Simulation summary

formula  space group  case  theory  remark  result
gallium nitride (GaN)  -  defect pair of a vacant nitrogen site and an oxygen-on-nitrogen substitution (Va$_{\mathrm{N}}$–O$_{\mathrm{N}}$), total magnetic moment 0 μB for q = +2 and 1 μB for q = +1, metastable configuration at q = +2  HISS  the pair isn't bound at some charges  total mass-weighted distortion ΔQ (+2/+1) 2.80 amu^½ Å; largest atomic displacement between the +2 and +1 charge states 0.19 Å
α-alumina  R$\bar{3}$c, no. 167  silver-on-aluminum substitution (Ag$_{\mathrm{Al}}$), total magnetization (μB): 0 for q = +2, 1 for q = +1  HSE06  -  total mass-weighted distortion ΔQ (+2/+1) 1.23 amu^½ Å; largest atomic displacement between the +2 and +1 charge states 0.13 Å
ordered Hf$_{0.5}$Zr$_{0.5}$O$_{2}$  Pc, no. 7  strontium-on-hafnium substitution (Sr$_{\mathrm{Hf}}$), total magnetization (μB): 0 for q = 0, 1 for q = -1  r2SCAN  one charge is never the lowest (negative U)  total mass-weighted distortion ΔQ (0/-1) 6.50 amu^½ Å; largest atomic displacement between the 0 and -1 charge states 0.40 Å
β-silicon carbide  -  nitrogen in an interstitial position (N$_{\mathrm{i}}$), total magnetization (μB): 0 for q = +1, 1 for q = 0  r2SCAN  the spin is unsure; a lower electronic state was found  total mass-weighted distortion ΔQ (+1/0) 0.80 amu^½ Å; largest atomic displacement between the +1 and 0 charge states 0.07 Å
silicon (Si)  -  defect pair of lithium in an interstitial position and substitutional platinum (Li$_{\mathrm{i}}$–Pt$_{\mathrm{Si}}$), total magnetization (μB): 0 for q = +1, 1 for q = 0  r2SCAN  the spin is unsure  total mass-weighted distortion ΔQ (+1/0) 1.36 amu^½ Å; largest atomic displacement between the +1 and 0 charge states 0.08 Å
Mg replacing Al near the interface of an amorphous Al$_{2}$O$_{3}$ layer on amorphous InGaZnO$_{4}$  -  0.5 Å from interface 2 in a-Al$_{2}$O$_{3}$, coordinated by 4 O  HSE06  one site in one model; involves a charge at which the stack's own anions bond to each other; this method missed its lab check; includes rebonding  mass-weighted distortion ΔQ (+1/-1) 16.9 amu^½ Å
m-hafnium oxide  -  defect pair of hydrogen in an interstitial position and a tungsten-on-hafnium substitution (H$_{\mathrm{i}}$–W$_{\mathrm{Hf}}$), total magnetic moment 2 μB for q = -1 and 1 μB for q = -2, metastable configuration at q = -1  DD-r²SCAN  -  total mass-weighted distortion ΔQ (-1/-2) 5.74 amu^½ Å; largest atomic displacement between the -1 and -2 charge states 0.55 Å
rutile tin dioxide  -  gallium-on-tin substitution (Ga$_{\mathrm{Sn}}$), total magnetic moment 2 μB for q = +1 and 1 μB for q = 0, metastable configuration at q = 0  HSE06  -  total mass-weighted distortion ΔQ (+1/0) 3.32 amu^½ Å; largest atomic displacement between the +1 and 0 charge states 0.18 Å
bixbyite In2O3  Ia-3  Se on O's site, net spin 1 μB at charge +3 and 0 μB at charge +2, in a metastable form at charge +2  r2SCAN  it has rearranged away from the named sites; one charge is never the lowest (negative U)  total mass-weighted distortion ΔQ (+3/+2) 5.70 amu^½ Å; largest atomic displacement between the +3 and +2 charge states 0.35 Å
gallium arsenide (GaAs)  -  gallium on the arsenic site (Ga$_{\mathrm{As}}$), total magnetization (μB): 1 for q = -1, 0 for q = -2  DD-r²SCAN  -  total mass-weighted distortion ΔQ (-1/-2) 2.30 amu^½ Å; largest atomic displacement between the -1 and -2 charge states 0.10 Å
m-zirconia  -  carbon-on-oxygen substitution (C$_{\mathrm{O}}$), O site with 3 Zr ligands, mean bond length 2.09 Å, net spin moment 1 μB when the charge is +1 and 0 μB when it is 0, metastable geometry at charge 0  r2SCAN  one charge is never the lowest (negative U)  total mass-weighted distortion ΔQ (+1/0) 1.87 amu^½ Å; largest atomic displacement between the +1 and 0 charge states 0.11 Å
α-quartz SiO2  P3221  C on O's site next to P on Si's site, net spin 0 μB at charge +3 and 1 μB at charge +2  r2SCAN  one charge is never the lowest (negative U); the pair isn't bound at some charges; an unsure charge correction  total mass-weighted distortion ΔQ (+3/+2) 9.01 amu^½ Å; largest atomic displacement between the +3 and +2 charge states 0.81 Å